Bi2Pb5Te8 (space group P-3m1); r2SCAN+rVV10; bulk modulus: 38 GPa